crystal & space group & system & method & remark & result \\
\hline
ScMn$_{2}$Ga$_{2}$ & I4/mmm & - & DFT (r2SCAN) & - & heat of formation -0.37 eV per atom \\
SrCoSb$_{2}$S$_{5}$ & C2/c & - & DFT (r2SCAN) & - & max. atomic moment 2.42 μB; magnetisation μ$_{0M}$ 0.00 T; energy change from FM to the most stable non-FM ordering -16 meV per magnetic atom \\
orthorhombic Mn2B & Fddd & (111) surface & DFT (r2SCAN) & - & γ$_{surf}$ 2.70 J m⁻² \\
AlSiSe & R$\bar{3}$m & - & r²SCAN+rVV10 & - & crystal density 3.17 g/cm³; ΔE vs. competing phases -18 meV atom⁻¹; cohesive energy (E$_{coh}$) 4.33 eV per atom \\
Mn$_{2}$Ir & Cmcm & - & DFT (r2SCAN) & - & mean atomic volume 13.8 Å^3/atom \\
YBi2SbTe6 & P21/m & - & r²SCAN+rVV10 & - & heat of formation -0.52 eV per atom \\
BaAlO$_{2}$(O$_{2}$) & P$\bar{1}$ & - & DFT (r2SCAN) & - & calculated E$_{gap}$ 0.56 eV \\
Fe$_{4}$Ni$_{2}$Pt & P4/mmm & - & DFT (r2SCAN) & - & heat of formation -0.16 eV per atom \\
CuIrO3 & P-1 & - & DFT (r2SCAN) & - & heat of formation -0.73 eV per atom \\
NaCa$_{3}$Mn$_{8}$Si$_{8}$ & P4/mmm & double counting: fixed, bands: r2scan, kelvin: 600 & r²SCAN+DMFT at 600 K with a fixed double counting, paramagnetic & - & maximum DMFT instantaneous local moment √⟨m_z²⟩ 2.33 μB \\
LaMo2Al20 & Fd-3m & - & DFT (r2SCAN) & - & heat of formation -0.20 eV per atom \\
Ti$_{3}$VRu$_{4}$Os$_{4}$Ge$_{4}$ & P$\bar{4}$3m & - & DFT (PBEsol) & - & calculated E$_{gap}$ 0.00 eV \\
YCo$_{2}$Cu$_{2}$Al & Cmmm & - & DFT (PBEsol) & the magnetic order is undecided & magnetic moment 0.00 Bohr magnetons per atom \\
Y$_{2}$Mg$_{2}$O$_{5}$ & P$\bar{1}$ & NM calculation & r²SCAN+U & - & heat of formation -3.45 eV per atom \\
Os$_{2}$Si & C2/m & - & DFT (r2SCAN) & - & shear modulus of elasticity 180 GPa; Young's modulus 458 GPa \\
Mn$_{2}$Fe$_{3}$F$_{15}$ & C2/c & - & DFT (r2SCAN) & - & max. atomic moment 3.94 μB; magnetisation μ$_{0M}$ 0.00 T; energy change from FM to the most stable non-FM ordering -110 meV per magnetic atom \\